DFT results

According to r²SCAN+rVV10, a surface Ru atom (bonded to 9 Ru, and to 2 C of the adsorbate; 0.2 Å above the adsorbate-free surface's top heavy atom) beside intact adsorbed 1,3-dimethylimidazol-2-ylidene on pristine Ru(0001) (coverage = 0.99/nm2) has a shortest bond length Ru-Ru of 2.71 Å, a longest bond length Ru-Ru of 2.80 Å and a bond length Ru-C (to the adsorbate) of 2.21 Å.